DFT results

With r²SCAN, we obtain for polar orthorhombic (Pca21) ZrO2 with Si on 6.25% of the cation sites and uncompensated vacancies on 3.12% of the O sites (stress-free, one quasi-random Zr30Si2O62 cell, single domain, axis 1 the long one and 3 along the polarization as counted from fluorite) (remark: not checked against measurements) a piezoelectric charge constant d33 of -2.0 pm/V, a piezoelectric charge constant d31 of -3.7 pm/V, a piezoelectric charge constant d32 of -1.5 pm/V, a piezoelectric charge constant d15 of -3.4 pm/V, a piezoelectric charge constant d24 of 9.4 pm/V and a piezoelectric strain coefficient d33,f of a laterally clamped film, along c of -3.51 pm/V.
With LAK + Boltzmann transport with a constant mean free path, we obtain for In₂LaPd (space group No. 63) (r2SCAN cell and atomic positions, with b > c > a) (remark: not checked against measurements) a three-axis-averaged transverse orbital Δρ/ρ(0) at Bℓ = 100 T nm (ℓ the mean free path) of 1.6 %, a three-axis-averaged transverse orbital Δρ/ρ(0) at Bℓ = 1000 T nm (ℓ the mean free path) of 39 %, a longitudinal Lorentz-force magnetoresistance Δρ/ρ0 (three-axis mean, B × mean free path = 100 T nm) of 0.76 % and a longitudinal Lorentz-force magnetoresistance Δρ/ρ0 (three-axis mean, B × mean free path = 1000 T nm) of 17 %.
With scalar-relativistic LDA, we obtain for a pair of neutral Rb and Hg atoms in vacuum (b = 0 trajectory on the lowest electronic state found, as a function of relative translational energy) (remark: not checked against measurements) a classical turning point at 1000 eV of 0.718 Å and a classical turning point at 3000 eV of 0.522 Å.
Calculations on AsCoHf (space group No. 62) (r²SCAN geometry, b < a < c setting) with LAK + Boltzmann transport with a constant mean free path (remark: the same calculation in r2SCAN missed its lab check; its Fermi surface is small, so slight doping could change this greatly) yield an effective carrier density derived from the magnitude of the averaged Hall coefficient at 295 K of 0.225 ×10²² cm⁻³ and a Hall mobility per nm of mean free path at 295 K of 1.52 cm2/V·s.
With rev-vdW-DF2//r²SCAN+rVV10, we obtain for the ligand transfer F* + Sn(acac)2 → acac* + SnF(acac), which hands acac to the added Al atom (originally bonded to 5 F) on α-AlF₃(011̄2) carrying one AlF₃ adspecies (surface area of 1.92 nm² per cell) (remark: not checked against measurements; the product has a lower form) a ΔE_rxn (separated reactants → separated products) of -0.46 eV and a desorption energy of the product molecule of 1.48 eV.
Calculations on the reaction Si-O + HBr → Si-Br + H-O of one molecule with one Si-O bond in non-crystalline SiO₂ (3-bond average, typical sites) with r²SCAN on r²SCAN+rVV10 geometries (remark: barely checked against measurements; a learned potential made the glass; probably about 0.2 eV too low, to judge by coupled cluster on molecules; at some sites the attacked bond doesn't fully break) yield a reaction barrier measured from the free molecule and the empty glass of 1.98 eV and a transition-state energy above the molecule's lowest state beside the bond of 1.71 eV.
With DD-RSH-CAM, we obtain for Mn on the Si site in ordered Ge₀.₂₅Si₀.₇₅ (space group No. 115) (ordered alloy, host site 2g (neighbors: 2 × Si, 2 × Ge, ⟨d⟩ = 2.38 Å)) (remark: less sure for a partly filled d or f shell; this method missed its lab check) a (-1/0) CTL above the VBM of 0.41 eV and a (-1/0) CTL below the CBM of 0.49 eV.
Calculations on La-doped layered hexagonal GaN (8.33% of cation sites, layers held flat) (Ga₄₄La₄N₄₈ SQS supercell, one configuration, coherent with wurtzite (0001) at -3% biaxial strain) with r²SCAN (remark: not checked against measurements) yield a film energy relative to the wurtzite-type film of 529.4 meV per formula unit.
With r²SCAN+rVV10, we obtain for the band of the symmetric C-H stretch of CH3 bonded to Si (3 modes per cell) at the reacting site after the step O-H* + SiMe3(NMe2) → O-SiMe3* + HNMe2 on hydroxylated α-Al₂O₃(0001) (15.3 bridging OH/nm²) (in-plane cell area of 1.4 nm²) (remark: such values missed their lab check in r2SCAN+rVV10; the product may have lower forms) an intensity-weighted harmonic frequency ΣI_iω_i/ΣI_i of 2999 cm-1, a ν_anh (Morse estimate) of 2870 cm-1 and a harmonic freq. (deuterated, H → D) of 2155 cm-1.
With r²SCAN+rVV10, we obtain for Hf₀.₅Zr₀.₅O₂:(Lu,Ta) in the polar Pca2₁ phase, on 3.12% and 3.12% of cation sites respectively (zero stress, one Hf₁₅Zr₁₅LuTaO₆₄ special quasirandom structure (SQS)) a mean qB(Lu) of 2.22 e, a mean qB(Hf) of 2.73 e, a mean qB(Zr) of 2.69 e, a mean qB(Ta) of 3.04 e and a mean qB(O) of -1.35 e.
Calculations on the gas-phase reaction Mo(NtBu)2Et2 → Mo(NtBu)2Et + Et with a collision-limit estimate on ωB97M(2)//PBE0-D3(BJ) (remark: not checked against measurements) yield a common logarithm of an upper bound on the high-pressure-limit rate constant in s⁻¹ at 200 °C of -9.3, a common logarithm of an upper bound on the high-pressure-limit rate constant in s⁻¹ at 300 °C of -4.1 and a common logarithm of an upper bound on the high-pressure-limit rate constant in s⁻¹ at 400 °C of -0.5.
With HSE06 on r²SCAN geometries, we obtain for an In atom (bonded to 4 O; 3.15 Å from the defect) at an O vacancy (charge 0; the missing O was bonded to 3 In and 1 Ga; nearest metals Ga at 1.7 Å, In at 2.0 Å, In at 2.5 Å, In at 2.7 Å and In at 3.2 Å) in amorphous In-Ga-O with In:Ga = 1:1 (remark: such values missed their lab check, which had only other elements; a learned potential made the glass; it may ionize in a larger cell) an indium-115 quadrupolar coupling C_Q of 290 MHz.
Calculations on SiCl₄ adsorbed on GaN(0001) with 3/4 ML F (three F per four top Ga atoms) (molecular adsorption, coverage 0.95 nm⁻²) with r²SCAN+rVV10 (remark: not checked against measurements; partly dissociated, with a bond stretched by over 18%; the slab has an unscreened polarization field; at best metastable, as a reacted form is lower in r2SCAN+rVV10; a bond of the surface opens) yield an adsorption energy, defined as E(adsorbate/surface) − E(surface) − E(free adsorbate) of -1.13 eV.
With PBEsol on HSE06 geometries, we obtain for N on O's site next to N on O's site in monoclinic HfO2 (space group P21/c) (charge +2, spin 1, on the O site with 3 Hf at a mean 2.08 Å and the O site with 3 Hf at a mean 2.08 Å, about C1 symmetry, nucleus: Hf with 6 O at 2.06 to 2.22 Å and 1 N at 2.26 Å, 2.26 Å from the atom with the most spin) a net spin within the atom's Voronoi cell of 0.038 electrons.
With r²SCAN on r²SCAN+rVV10 geometries, we obtain for a surface Ir atom (bonded to 9 Ir, and to P of the adsorbate; 1.1 Å below the adsorbate-free surface's top heavy atom) beside intact adsorbed PH3 on p(2×2)-O/Ir(111) (0.25 ML, fcc hollow) (adsorbed at an areal density of 0.98/nm²) (remark: at best metastable, as a reacted form is lower) a Q_Bader of Ir (ground state) of -0.15 e and an Ir Bader charge (core-hole state, incl. hole charge) of -0.30 e.
Calculations on oxygen atom at a regular site near the amorphous Al₂O₃/amorphous InGaZnO₄ interface (2.4 Å into the amorphous InGaZnO4 from interface 1, total charge +1, reaction: O-H → H on another O, sought towards the channel's middle) with HISS (remark: one path at one site in one model; may include a change elsewhere in the stack; the products have a lower arrangement; not checked against measurements) yield a barrier height for the reverse reaction of 0.29 eV and an EFS − EIS of -0.03 eV.
Calculations on ZrO₂:Mg (9.38 cat%) in the monoclinic P21/c phase with compensating V_O on 4.69% of sites (zero stress, one Zr₂₉Mg₃O₆₁ special quasirandom structure (SQS)) with HSE06 (remark: not checked against measurements) yield a ⟨ε∞⟩ of 4.30.
With harmonic transition-state theory on rev-vdW-DF2, we obtain for the bimolecular surface step on Al/Ni-terminated NiAl(110) that takes Ni(tmeda)Cl₂* + AlH₃* to Ni(tmeda)Cl* + AlH₃Cl* (tmeda: tetramethylethylenediamine) (remark: this method missed its lab check on barriers; the saddle has no imaginary mode on a rigid slab; further bonds break past the saddle) a base-10 logarithm of the per-site forward rate constant in s⁻¹ at 200 °C and unit coverages of 12.7, a base-10 logarithm of the per-site forward rate constant in s⁻¹ at 300 °C and unit coverages of 12.8, a base-10 logarithm of the per-site forward rate constant in s⁻¹ at 400 °C and unit coverages of 12.8 and a log10 of the site-normalized backward rate constant in s⁻¹ at unit coverages, 300 °C of -0.3.
Calculations on gaseous Zr(allyl)Cl3 (name: (allyl)trichlorozirconium) with binary-encounter-Bethe (BEB) theory on Hartree-Fock orbitals with an ωB97M-V threshold (remark: not checked against measurements; Hartree-Fock's electronic state may differ from DFT's) yield a total electron ionization (EI) cross-section maximum of 19.6 Å² and an electron energy at the ionization cross section maximum of 73 eV.
With B2GP-PLYP-D3(BJ)//ωB97X-D3(BJ), we obtain for the gas-phase dissociative ionization e⁻ + Sn(CH2tBu)Cl3 → Sn(CH2tBu)Cl2⁺ + Cl + 2 e⁻ (remark: not checked against measurements) a thermochemical onset at 0 K of 11.04 eV.
Calculations on SiCl₂/NiSi(010), clean surface, Pnma setting (b shortest) (coverage 0.89 per nm², reacted: split into SiCl (on Ni and Si) and Cl (on Si), 1 Si-Cl bond opened) with rev-vdW-DF2 (remark: not checked against measurements; the thin slab distorts; the surface is metastable, as it has a lower form; other products may be lower) yield a reactive adsorption energy from the gas (negative if exothermic) of -3.08 eV.
With LAK on r²SCAN geometries, we obtain for a Ga atom (bonded to 5 O; to 4 O without the defect; 2.51 Å from the defect) at interstitial H (charge -1; as a hydroxyl; nearest metals Zn at 2.1 Å, Ga at 2.3 Å, Ga at 2.5 Å, In at 2.9 Å and In at 3.2 Å) in amorphous InGaZnO₄ quenched at 270 K/ps (remark: such values missed their lab check; a learned potential made the glass; metals trap two of the electrons, and in HSE06 such forms are almost never as stable as charge +1; includes a lasting rearrangement of the glass) a gallium-71 quadrupolar coupling C_Q of -16.9 MHz.
With transition-state theory on r²SCAN+rVV10, we obtain for tricarbonyl(trimethylenemethane)ruthenium adsorbed on a full inhibitor layer of pyridine (bound by pyridine → C5H4N* + H*; 3.8 per nm²), less one molecule per cell, on bare C54-TiSi2(001) (1.57 nm² cell, gas at 10 Pa) (remark: not checked against measurements; the slab has a lower form; with estimated vibrations) a log10 θeq of the intact molecule at 250 °C, neglecting reactions of -8.1.
Calculations on a Ru interstitial in Al₃N₄Y (space group No. 8) (atomically ordered alloy) with G₀W₀@r²SCAN + r²SCAN relaxation energies (remark: a lower state may be missing; less sure for a partly filled d or f shell; an unsure finite-size correction; the host's gap may be too narrow; the guest may have taken a host atom's site; not converged with the cell's size; not checked against measurements) yield a (+2/+4) CTL above the VBM of 1.04 eV.
With r²SCAN+rVV10, we obtain for antiferroelectric orthorhombic (Pbca) Hf₀.₅Zr₀.₅O₂ doped with nitrogen at 9.38% of the anion sites and compensated by vacancies at 4.69% of the oxygen sites (zero stress, one Hf₁₆Zr₁₆O₅₅N₆ special quasirandom structure (SQS)) an effective coordination number of N of 3.8 and a mean bond length at N sites of 2.161 Å.
Calculations on the gas-phase dissociative electron attachment e⁻ + Ti(OiPr)4 → Ti(OiPr)3⁻ + OiPr with ωB97M-V//ωB97X-D3(BJ) (remark: not checked against measurements) yield a thermochemical onset at 0 K of 3.87 eV.
Calculations on a pair of neutral Tc and Pt atoms in vacuum (lowest-lying state found, rV(r)/(Z_1Z_2) in atomic units) with scalar-relativistic r²SCAN (remark: not checked against measurements) yield a screening function at r = 0.4 Å of 0.0632, a screening function at r = 0.45 Å of 0.0494, a screening function at r = 0.5 Å of 0.0390, a screening function at r = 0.6 Å of 0.0254, a screening function at r = 0.7 Å of 0.0171 and a screening function at r = 0.8 Å of 0.0114.
Calculations on an isolated pair of neutral S and Ge atoms (lowest electronic state found, spin-unrestricted) with scalar-relativistic r²SCAN yield a ⟨S²⟩ value at R = 1.1 Å of 0.00, a ⟨S²⟩ value at R = 1.2 Å of 0.00, a ⟨S²⟩ value at R = 1.3 Å of 0.00, a ⟨S²⟩ value at R = 1.4 Å of 0.00, a ⟨S²⟩ value at R = 1.5 Å of 0.00 and a ⟨S²⟩ value at R = 1.6 Å of 0.00.
Calculations on NMe3 adsorbed on Ru(0001), with a full layer of H in fcc hollows (molecular adsorption, coverage 0.99 nm⁻²) with r²SCAN+rVV10 yield a deformation energy of the surface of 0.04 eV, an adsorbate contribution to the deformation energy of 0.01 eV, a ΔE_int of the deformed adsorbate and slab of -0.75 eV and a nonlocal correlation contribution to the adsorption energy (dispersion) of -0.42 eV.
Calculations on an isolated pair of neutral P and Tl atoms (lowest electronic state found, positive if the Tl end is positive) with scalar-relativistic r²SCAN yield an electric dipole moment at an internuclear distance of 0.6 Å of 1.85 D, an electric dipole moment at an internuclear distance of 0.7 Å of -2.04 D, an electric dipole moment at an internuclear distance of 0.8 Å of -1.25 D, an electric dipole moment at an internuclear distance of 0.9 Å of 0.09 D, an electric dipole moment at an internuclear distance of 1 Å of 0.63 D and an electric dipole moment at an internuclear distance of 1.1 Å of 0.92 D.
With DD-r²SCAN, we obtain for the O-Ge pair (Oᵢ–Ge(Zr)) in m-zirconia (most stable geometry for each charge state) (remark: the supercell may bias an open shell's anisotropy; not checked against measurements) a sensitivity of the defect formation energy to biaxial tensile strain in the (001) plane, charge state +1, electron chemical potential at the VBM of 54 meV/% and a strain derivative of the defect formation energy under uniaxial tension along [100], charge state +1, Fermi level at the VBM of 67 meV/%.
With r²SCAN + a Boltzmann size-effect model, we obtain for CRe₂ (space group No. 194) ((0001)-oriented single crystal, current direction [112̄0], completely diffuse boundary scattering at the surfaces) (remark: not checked against measurements; its bulk resistivity comes from a calculation that missed its lab check) a 295 K resistivity of a square nanowire, 5 nm × 5 nm cross-section of 42.4 uOhm cm, a 295 K resistivity of a square nanowire, 10 nm × 10 nm cross-section of 26.5 uOhm cm and a 295 K resistivity of a square nanowire, 20 nm × 20 nm cross-section of 18.5 uOhm cm.